Computed values

Br₁₂Cl₁₂Cs₇KMn₄Tl₄ [C2, monoclinic] by HSE06 => calculated minimum direct energy gap 1.12 eV